First-principles data

monoclinic NaLiCdSnS4 (space group Pc) by QSGW with the vertex → quasiparticle band gap from QSGW including vertex corrections 4.09 eV, lowest direct QP bandgap (QSGW incl. vertex correction) 4.09 eV
GaSe (space group Pbca) by QSGW with the vertex → quasiparticle band gap from QSGW including vertex corrections 2.49 eV, lowest direct QP bandgap (QSGW incl. vertex correction) 2.63 eV [lab value: GaSe (phase not stated): band gap 2.03 eV, smallest direct gap 2.13 eV (single crystal, 10 K, direct, at zone centre, n=1 exciton energy plus binding energy, excitonic reflection spectrum)]
orthorhombic BaCaSn (space group Pnma) by QSGW with the vertex → quasiparticle band gap from QSGW including vertex corrections 0.73 eV, lowest direct QP bandgap (QSGW incl. vertex correction) 0.76 eV
α-CF4 by QSGW with the vertex → quasiparticle band gap from QSGW including vertex corrections 16.79 eV, lowest direct QP bandgap (QSGW incl. vertex correction) 16.85 eV
rhombohedral BaHf(BO3)2 (space group R-3c) by QSGW with the vertex → quasiparticle band gap from QSGW including vertex corrections 8.60 eV, lowest direct QP bandgap (QSGW incl. vertex correction) 8.60 eV
tetragonal Ge (space group P43212) by QSGW with the vertex → quasiparticle band gap from QSGW including vertex corrections 0.96 eV, lowest direct QP bandgap (QSGW incl. vertex correction) 0.96 eV